Calculated properties

Crystal	Case	Theory	Remark	Thermochemical onset at 0 K [eV]
gas-phase dissociative ionization e⁻ + OiPr → MeCHO⁺ + CH3 + 2 e⁻	parent molecule: isopropoxyl radical	B2GP-PLYP-D3(BJ)//ωB97X-D3(BJ)	not checked against measurements	10.34
reaction LuCl2(g) + e⁻ → LuCl⁺(g) + Cl⁻(g) + e⁻	-	CCSD(T)//ωB97X-D3(BJ)	not checked against measurements	7.94
the gas-phase ion-pair formation e⁻ + HNEtMe → C2H5⁻ + NHMe⁺ (rearranged) + e⁻	parent molecule: ethylmethylamine	r2SCAN-D4//ωB97X-D3(BJ)	not checked against measurements	9.69
the gas-phase dissociative electron attachment e⁻ + WHF4 → WF4 + H⁻	-	CCSD(T)//ωB97X-D3(BJ)	not checked against measurements	1.54
the gas-phase dissociative electron attachment e⁻ + MoCl3(PMe3) → MoCl2(PMe3) + Cl⁻	-	r2SCAN-D4//ωB97X-D3(BJ)	not checked against measurements; a ground state's spin is unsure	0.19
the gas-phase dissociative electron attachment e⁻ + nPrCOOH → CH3CH2CH2CO2 + H⁻	parent molecule: butyric acid	B2GP-PLYP-D3(BJ)//ωB97X-D3(BJ)	not checked against measurements	4.07
reaction MoCl2Br(g) + e⁻ → MoClBr⁺(g) + Cl(g) + 2e⁻	-	PBE0-D3(BJ)//ωB97X-D3(BJ)	not checked against measurements	12.46
the gas-phase dissociative ionization e⁻ + SiF2(NEtMe) → SiF2 + NEtMe⁺ (rearranged) + 2 e⁻	-	B2GP-PLYP-D3(BJ)//ωB97X-D3(BJ)	not checked against measurements	7.25